Calculated properties

Task: estimate the DFT (r2SCAN) result for CsCuSc2S4 [Cmcm].
Answer: electron DOS effective mass 1.7 m_e, effective conduction band density of states (300 K) 5.7e+19 cm^-3, energy separation between the two lowest conduction bands 0.00 eV, valence-band hole effective mass 1.7 m_e, m*_DOS,h 3.1 m_e and effective DOS Nv (T = 300 K) 1.3e+20 cm^-3

Task: estimate the DFT (r2SCAN) result for PbEuF7 [P2_1].
Answer: electron DOS effective mass 14 m_e, effective conduction band density of states (300 K) 1.4e+21 cm^-3, E(next same-spin CB) − E(lowest CB) 0.00 eV, energy of the opposite-spin conduction band minimum above the CBM 1.97 eV, m*_DOS,h 16 m_e and effective DOS Nv (T = 300 K) 1.7e+21 cm^-3

Q: What does r2SCAN+U give for La2CoF8 [C2/m]?
A: The electron DOS effective mass is 9.2 m_e, the effective conduction band density of states (300 K) is 7e+20 cm^-3, the E(next same-spin CB) − E(lowest CB) is 0.67 eV, the energy of the opposite-spin conduction band minimum above the CBM is 0.76 eV, the m*_DOS,h is 27 m_e and the effective DOS Nv (T = 300 K) is 3.5e+21 cm^-3.

Q: What does DFT (r2SCAN) give for RaLaMgRuO6 [I-4]?
A: The electron DOS effective mass is 2.4 m_e, the effective conduction band density of states (300 K) is 9.3e+19 cm^-3, the E(next same-spin CB) − E(lowest CB) is 0.22 eV, the valence-band hole effective mass is 4.5 m_e, the m*_DOS,h is 4.3 m_e and the effective DOS Nv (T = 300 K) is 2.2e+20 cm^-3.

Task: estimate the DFT (r2SCAN) result for Cd2(BO3)F [Pnma].
Answer: electron DOS effective mass 0.40 m_e, effective conduction band density of states (300 K) 6.3e+18 cm^-3, energy separation between the two lowest conduction bands 1.67 eV, valence-band hole effective mass 3.2 m_e, m*_DOS,h 4.6 m_e and effective DOS Nv (T = 300 K) 2.5e+20 cm^-3

Task: estimate the DFT (r2SCAN) result for Ge(SO3)2 [P2_1/c].
Answer: electron DOS effective mass 0.65 m_e, effective conduction band density of states (300 K) 1.3e+19 cm^-3, energy separation between the two lowest conduction bands 1.72 eV, valence-band hole effective mass 9.2 m_e, m*_DOS,h 18 m_e and effective DOS Nv (T = 300 K) 1.9e+21 cm^-3

Task: estimate the r2SCAN+U result for Ni9O10 [P-1].
Answer: electron DOS effective mass 3.8 m_e, effective conduction band density of states (300 K) 1.9e+20 cm^-3, E(next same-spin CB) − E(lowest CB) 0.15 eV, valence-band hole effective mass 2.1 m_e, m*_DOS,h 2.5 m_e and effective DOS Nv (T = 300 K) 1e+20 cm^-3

Q: What does r2SCAN+rVV10 give for C4H14ClErO9 [C2/c]?
A: The electron DOS effective mass is 10 m_e, the effective conduction band density of states (300 K) is 8.2e+20 cm^-3, the energy separation between the two lowest conduction bands is 0.00 eV, the valence-band hole effective mass is 2.8 m_e, the m*_DOS,h is 2.7 m_e and the effective DOS Nv (T = 300 K) is 1.1e+20 cm^-3.

Task: estimate the DFT (r2SCAN) result for NaCuZrSeS2 [Cmcm].
Answer: electron DOS effective mass 2.2 m_e, effective conduction band density of states (300 K) 8.1e+19 cm^-3, energy separation between the two lowest conduction bands 0.00 eV, valence-band hole effective mass 0.53 m_e, m*_DOS,h 1.6 m_e and effective DOS Nv (T = 300 K) 4.9e+19 cm^-3

Q: What does r2SCAN+rVV10 give for elpasolite Cs2NaScBr6?
A: The electron DOS effective mass is 11 m_e, the effective conduction band density of states (300 K) is 9.3e+20 cm^-3, the energy separation between the two lowest conduction bands is 0.00 eV, the valence-band hole effective mass is 1.7 m_e, the m*_DOS,h is 6.6 m_e and the effective DOS Nv (T = 300 K) is 4.3e+20 cm^-3.

Task: estimate the DFT (r2SCAN) result for K2ThNpO6 [Fm-3m].
Answer: electron DOS effective mass 23 m_e, effective conduction band density of states (300 K) 2.8e+21 cm^-3, E(next same-spin CB) − E(lowest CB) 0.00 eV, m*_DOS,h 37 m_e, effective DOS Nv (T = 300 K) 5.6e+21 cm^-3 and energy separation to the next valence band of the same spin 0.47 eV

Q: What does r2SCAN+rVV10 give for K2PbPuCl8 [Pmmm]?
A: The electron DOS effective mass is 6.0 m_e, the effective conduction band density of states (300 K) is 3.7e+20 cm^-3, the E(next same-spin CB) − E(lowest CB) is 0.06 eV, the energy of the opposite-spin conduction band minimum above the CBM is 1.14 eV, the valence-band hole effective mass is 2.8 m_e and the m*_DOS,h is 2.5 m_e.

Q: What does r2SCAN+rVV10 give for Ca2CeCl8 [C2/m]?
A: The electron DOS effective mass is 39 m_e, the effective conduction band density of states (300 K) is 6e+21 cm^-3, the energy separation between the two lowest conduction bands is 0.10 eV, the valence-band hole effective mass is 4.2 m_e, the m*_DOS,h is 5.6 m_e and the effective DOS Nv (T = 300 K) is 3.3e+20 cm^-3.

Task: estimate the DFT (r2SCAN) result for TlPt(SO4)2 [C2/m].
Answer: electron DOS effective mass 4.5 m_e, effective conduction band density of states (300 K) 2.4e+20 cm^-3, E(next same-spin CB) − E(lowest CB) 0.33 eV, valence-band hole effective mass 10 m_e, m*_DOS,h 9.9 m_e and effective DOS Nv (T = 300 K) 7.8e+20 cm^-3

Task: estimate the r2SCAN+U result for Fr2TlCrF6 [Fm-3m].
Answer: electron DOS effective mass 8.6 m_e, effective conduction band density of states (300 K) 6.3e+20 cm^-3, E(next same-spin CB) − E(lowest CB) 0.00 eV, energy of the opposite-spin conduction band minimum above the CBM 0.72 eV, m*_DOS,h 28 m_e and effective DOS Nv (T = 300 K) 3.7e+21 cm^-3

Q: What does DFT (r2SCAN) give for CdC7H2O6·3H2O [P1]?
A: The electron DOS effective mass is 5.8 m_e, the effective conduction band density of states (300 K) is 3.5e+20 cm^-3, the energy separation between the two lowest conduction bands is 0.52 eV, the valence-band hole effective mass is 4.1 m_e, the m*_DOS,h is 5.1 m_e and the effective DOS Nv (T = 300 K) is 2.9e+20 cm^-3.

Task: estimate the r2SCAN+rVV10 result for KBaPSe4 [Pnma].
Answer: electron DOS effective mass 0.71 m_e, effective conduction band density of states (300 K) 1.5e+19 cm^-3, energy separation between the two lowest conduction bands 0.12 eV, valence-band hole effective mass 0.93 m_e, m*_DOS,h 2.1 m_e and effective DOS Nv (T = 300 K) 7.5e+19 cm^-3

Task: estimate the r2SCAN+rVV10 result for Cd2O(OH)2 [P-3m1].
Answer: electron DOS effective mass 0.27 m_e, effective conduction band density of states (300 K) 3.5e+18 cm^-3, energy separation between the two lowest conduction bands 3.31 eV, valence-band hole effective mass 2.3 m_e, m*_DOS,h 7.8 m_e and effective DOS Nv (T = 300 K) 5.5e+20 cm^-3

Q: What does DFT (r2SCAN) give for K2HgF6 [P-3m1]?
A: The electron DOS effective mass is 9.7 m_e, the effective conduction band density of states (300 K) is 7.6e+20 cm^-3, the E(next same-spin CB) − E(lowest CB) is 0.09 eV, the valence-band hole effective mass is 5.0 m_e, the m*_DOS,h is 10 m_e and the effective DOS Nv (T = 300 K) is 8.1e+20 cm^-3.

Task: estimate the DFT (r2SCAN) result for Bi3OsO7 [P2_1].
Answer: electron DOS effective mass 1.3 m_e, effective conduction band density of states (300 K) 3.9e+19 cm^-3, E(next same-spin CB) − E(lowest CB) 0.00 eV, valence-band hole effective mass 0.69 m_e, m*_DOS,h 1.8 m_e and effective DOS Nv (T = 300 K) 6.2e+19 cm^-3

Task: estimate the DFT (r2SCAN) result for CsKNa2Li12Si4O16 [I4/m].
Answer: electron DOS effective mass 0.54 m_e, effective conduction band density of states (300 K) 1e+19 cm^-3, energy separation between the two lowest conduction bands 0.89 eV, valence-band hole effective mass 5.5 m_e, m*_DOS,h 6.7 m_e and effective DOS Nv (T = 300 K) 4.3e+20 cm^-3

Q: What does r2SCAN+rVV10 give for Rb3Ce2InSe6 [C2/m]?
A: The electron DOS effective mass is 2.1 m_e, the effective conduction band density of states (300 K) is 7.7e+19 cm^-3, the E(next same-spin CB) − E(lowest CB) is 0.58 eV, the energy of the opposite-spin conduction band minimum above the CBM is 0.05 eV, the m*_DOS,h is 15 m_e and the effective DOS Nv (T = 300 K) is 1.5e+21 cm^-3.

Task: estimate the r2SCAN+U result for NaLiNi(PO4)F [P2_1/c].
Answer: electron DOS effective mass 25 m_e, effective conduction band density of states (300 K) 3.1e+21 cm^-3, E(next same-spin CB) − E(lowest CB) 0.00 eV, energy of the opposite-spin conduction band minimum above the CBM 0.87 eV, valence-band hole effective mass 5.3 m_e and m*_DOS,h 3.2 m_e

Task: estimate the r2SCAN+rVV10 result for Ra2AtBrF2 [P4mm].
Answer: electron DOS effective mass 0.26 m_e, effective conduction band density of states (300 K) 3.4e+18 cm^-3, energy separation between the two lowest conduction bands 0.29 eV, valence-band hole effective mass 1.9 m_e, m*_DOS,h 4.3 m_e and effective DOS Nv (T = 300 K) 2.2e+20 cm^-3

Task: estimate the r2SCAN+rVV10 result for RbTlAgCl6 [C2].
Answer: electron DOS effective mass 8.7 m_e, effective conduction band density of states (300 K) 6.4e+20 cm^-3, E(next same-spin CB) − E(lowest CB) 1.29 eV, valence-band hole effective mass 29 m_e, m*_DOS,h 16 m_e and effective DOS Nv (T = 300 K) 1.5e+21 cm^-3

Task: estimate the DFT (r2SCAN) result for Li4SrSb2 [R-3m].
Answer: electron DOS effective mass 1.2 m_e, effective conduction band density of states (300 K) 3.4e+19 cm^-3, energy separation between the two lowest conduction bands 0.88 eV, valence-band hole effective mass 0.44 m_e, m*_DOS,h 0.96 m_e and effective DOS Nv (T = 300 K) 2.3e+19 cm^-3

Task: estimate the r2SCAN+U result for Li4NiSeO6 [C2].
Answer: electron DOS effective mass 0.54 m_e, effective conduction band density of states (300 K) 9.8e+18 cm^-3, E(next same-spin CB) − E(lowest CB) 1.57 eV, energy of the opposite-spin conduction band minimum above the CBM 0.08 eV, valence-band hole effective mass 4.1 m_e and m*_DOS,h 5.9 m_e

Q: What does r2SCAN+U give for NaNi2AtO6 [R3]?
A: The electron DOS effective mass is 0.43 m_e, the effective conduction band density of states (300 K) is 7e+18 cm^-3, the E(next same-spin CB) − E(lowest CB) is 3.15 eV, the energy of the opposite-spin conduction band minimum above the CBM is 0.03 eV, the valence-band hole effective mass is 14 m_e and the m*_DOS,h is 14 m_e.

Task: estimate the r2SCAN+rVV10 result for Cs2RbAgCl4 [Cmcm].
Answer: electron DOS effective mass 0.55 m_e, effective conduction band density of states (300 K) 1e+19 cm^-3, energy separation between the two lowest conduction bands 0.18 eV, valence-band hole effective mass 15 m_e, m*_DOS,h 12 m_e and effective DOS Nv (T = 300 K) 9.9e+20 cm^-3

Task: estimate the DFT (r2SCAN) result for Na2UHfN4 [P2/m].
Answer: electron DOS effective mass 2.7 m_e, effective conduction band density of states (300 K) 1.1e+20 cm^-3, energy separation between the two lowest conduction bands 0.45 eV, valence-band hole effective mass 1.1 m_e, m*_DOS,h 1.4 m_e and effective DOS Nv (T = 300 K) 4e+19 cm^-3

Task: estimate the r2SCAN+rVV10 result for C6H16GaNO [P2_1].
Answer: electron DOS effective mass 2.0 m_e, effective conduction band density of states (300 K) 7.2e+19 cm^-3, energy separation between the two lowest conduction bands 0.74 eV, valence-band hole effective mass 6.6 m_e, m*_DOS,h 8.9 m_e and effective DOS Nv (T = 300 K) 6.7e+20 cm^-3

Task: estimate the DFT (r2SCAN) result for InTaO4 [C2/m].
Answer: electron DOS effective mass 0.71 m_e, effective conduction band density of states (300 K) 1.5e+19 cm^-3, energy separation between the two lowest conduction bands 0.46 eV, valence-band hole effective mass 3.6 m_e, m*_DOS,h 6.5 m_e and effective DOS Nv (T = 300 K) 4.1e+20 cm^-3